{"compound": "Cs2KInI6", "space_group": "Fm-3m", "system": "biaxial ε∥ = +1.2%, (001) plane", "method": "DFT (PBE)", "cell volume per atom [Å³/atom]": 49}
{"compound": "EuGa2S2Se2", "space_group": "Pm", "system": "biaxial ε∥ = -1.5%, (001) plane", "method": "DFT (PBE)", "cell volume per atom [Å³/atom]": 25}